Calculated properties

m-HfO2, C–vacancy complex (C(O)–V(O)), charge +1, spin 1/2, on the O site with 4 Hf at a mean 2.20 Å and the O site with 3 Hf at a mean 2.08 Å, about C1 symmetry, nucleus: Hf with 6 O at 2.05 to 2.23 Å and 1 C at 2.34 Å, 2.34 Å from the atom with the most spin by DD-PBE0 on HSE06 geometries (remark: this charge is never the stable one; the isotropic part lacks core polarization) => isotropic ¹⁷⁷Hf hyperfine coupling a 79.4 MHz, axial ¹⁷⁷Hf hyperfine coupling b (A∥ = a + 2b) 12.3 MHz
HfSiO4 (I41/amd), vacancy of Hf, charge -1, spin 1/2, about C1 symmetry, nucleus: Hf with 8 O at 1.97 to 2.36 Å, 2.36 Å from the atom with the most spin by hybrid DFT (HSE06) (remark: this charge is never the stable one; the isotropic part lacks core polarization) => isotropic ¹⁷⁷Hf hyperfine coupling a -12.1 MHz, axial ¹⁷⁷Hf hyperfine coupling b (A∥ = a + 2b) -0.47 MHz
ordered Hf0.5Zr0.5O2 (Pc), Al–vacancy complex (Al(Hf)–V(O)), polar orthorhombic phase, Hf and Zr in alternate (001) planes, charge +2, spin 1/2, on the O site with 2 Hf and 2 Zr at a mean 2.19 Å, about C1 symmetry, nucleus: Hf with 7 O at 2.05 to 2.29 Å, 3.75 Å from the atom with the most spin by DD-PBE0 on HSE06 geometries (remark: the isotropic part lacks core polarization) => isotropic ¹⁷⁷Hf hyperfine coupling a -6.12 MHz, axial ¹⁷⁷Hf hyperfine coupling b (A∥ = a + 2b) 0.27 MHz